{"formula": "NaAlSiO4", "sg": "Pca21", "case": "V on Al's site, site 4a at 0.22 0.55 -0.0, in the growth that favours it most", "xc": "r2SCAN with HSE06 band edges", "ΔHf (EF = E_VBM + Eg/2) [eV]": 0.70}
{"formula": "intermetallic V2RuIr", "sg": "P21/m, No. 11", "xc": "r2SCAN + spin-orbit coupling", "magnetocrystalline anisotropy constant [MJ/m³]": 0.36, "magnetic anisotropy ΔE [meV per magnetic atom]": 0.12}
{"formula": "manganese iron copper nitride (Mn2FeCuN)", "sg": "P4/mmm, No. 123", "xc": "r2SCAN + spin-orbit coupling", "mL(Mn) with spins along the c direction [μB]": 0.006, "mL(Fe) with spins along the c direction [μB]": 0.053, "mL(N) with spins along the c direction [μB]": -0.002, "μ_orb of Mn (spins ∥ a) [μB]": 0.012, "μ_orb of Fe (spins ∥ a) [μB]": 0.052}
{"formula": "europium zirconium sulfide (EuZrS3)", "sg": "Pnma, No. 62", "xc": "r2SCAN+U", "asymptotic Curie temperature [K]": 8.0}